DFT results

We ran GGA-PBEsol on neptunium dihydride (NpH2) (No. 225) (+2.4% biaxial strain parallel to (001)) (remark: not the ground state) and found that its mean density of states in a window of roughly ±0.2 eV centred on EF is 1.516 states/eV per atom, its mean Fermi speed is 1.328 10⁵ m/s, its spin polarization P close to the Fermi level is 75.60 %, its highest spin moment of any atom is 2.925 μB, its elastic strain energy is 1.780 meV per atom and its half-trace of the in-plane stress tensor (compression negative) is 1.030 GPa.